Simulation summary

We ran PBEsol on CsCl-type MgAu(110) surface (6.9 Å film) (remark: doubtful) and found that its average DOS within approximately ±0.2 eV of the Fermi level is 0.336 states/eV per atom.
When a 2D slab of BiSbTe3 in P2/m (1 layer) is calculated with PBE+D3(BJ), the formation energy from the elements is -0.08 eV atom⁻¹.
We ran PBE on aluminum in Fm-3m (remark: doubtful) and found that its average DOS within approximately ±0.4 eV of the Fermi level is 0.376 states/eV per atom.
We ran MACE-MPA-0 (machine-learned potential) on O substituting for N (next to 4 Sc and 2 Y) in YSc3AlN5 in Cm (1 in 15) and found that its ΔE_sub is -3.47 eV.
We ran r2SCAN+rVV10 on alpha-quartz germanium dioxide(0001) surface in P3121 (5.8 Å film) and found that its IP is 8.54 eV.
When NaNCO in R3m is calculated with LDA, the calculated largest gap near EF is 4.272 eV and the calculated highest occupied to lowest unoccupied eigenvalue gap is 4.272 eV.
We ran LDA on IrCoCdSi(110) surface in P4mm (6.0 Å film) and found that its calculated band gap Eg is 0.00 eV.
When a neutral vacant O site in β-beryllium oxide (32-atom cell, Be-rich) is calculated with PET-OMat-S (machine-learned potential), the formation energy is 1.82 eV.
When a neutral Si vacancy (site 3 of 4) in TiSiC2 in P3m1 (48-atom cell, from the pure elements) is calculated with PBEsol, the formation energy is 7.54 eV.
When TiNb2Al9 in C2/m is calculated with PBEsol, the average DOS within approximately ±0.4 eV of the Fermi level is 0.270 states/eV per atom.
When a (010) slab of TiRuO4 (about 13 Å thick ({110} on the underlying tetragonal axes), with S for the outermost O) is calculated with WC, the net spin moment is 0.09 Bohr magnetons per atom.
We ran r²SCAN on Ga3PAs2 in Cm and found that its unit cell dimension a is 6.849 Å, its lattice constant b is 11.86 Å, its c lattice constant is 6.850 Å and its conventional unit-cell parameter β is 109.5 deg.
We ran PBEsol on CoCu(11-20) surface in R-3m (6.1 Å film) and found that its γ_surf is 2.31 J/m².
When a Ni atom occupying an Ir lattice site in C15 CaIr2 in Fd-3m (1 in 16) is calculated with PBEsol, the unit cell dimension a is 7.461 Å, the ⟨dNN⟩ (dopant site, 6-fold coordination) is 2.611 Å and the per-atom volume change ΔV/V0 is -0.951 %.
When a 2D slab of 1T-hafnium disulfide in P-3m1 (4 layers) is calculated with optB86b-vdW, the CBM depth below vacuum is 5.37 eV.
We ran PBE on the (001) surface of ZrOSe in P213 (11.6 Å film) (remark: doubtful: it includes the strain energy of another functional's geometry) and found that its γ_surf is 1.20 J/m².
When NbMoS2Se2 in P-6m2 is calculated with GFN1-xTB (tight binding) (remark: doubtful: it relaxed to a cell whose proportions differ from the given one's by over 8%), the average DOS within approximately ±0.4 eV of the Fermi level is 0.598 states/eV per atom.
When InGaO3(0001) surface in R-3 (4.8 Å film) is calculated with SevenNet-l3i5 (machine-learned potential), the γ_surf is 1.10 J/m².
When magnesium metasilicate in R32 is calculated with PBE (remark: doubtful), the orientationally averaged effective hole mass (harmonic average) is 2.662 mₑ.
We ran LAK on CdPbSeTe(11-20) surface in P3m1 (4.6 Å film) (remark: doubtful: it includes the strain energy of another functional's geometry) and found that its γ_surf is 0.16 J/m².
We ran LDA on LiMg2Sn(010) surface in Cm (6.7 Å film) and found that its nearest-neighbor distance averaged over all atoms is 2.892 Å, its vertical distance between the film's topmost and bottommost nuclei is 5.776 Å and its shortest nearest-neighbor distance is 2.789 Å.
We ran rev-vdW-DF2 on CdI2-type iron(II) bromide and found that its average DOS within approximately ±0.2 eV of the Fermi level is 0.953 states/eV per atom, its average Fermi velocity is 1.209 10⁵ m/s, its spin polarization P close to the Fermi level is -100 % and its largest atomic spin magnetic moment is 3.452 Bohr magnetons. In the lab, FeBr2 (P-3m1) shows an ordered moment of 4.4 μB (CdI2 type, for Fe, extrapolated to 0 K).
We ran PBE+D3(BJ) on a 2D slab of Hf2Zr2S5Se3 in Cm (1 layer) and found that its IP is 5.85 eV.
When a sheet of Sb3GaSe2Te4 in Cm (2 layers) is calculated with PBE+D3(BJ) (remark: doubtful: the gap is so narrow that the bands may be crossed or inverted), the calculated lowest direct bandgap is 0.399 eV.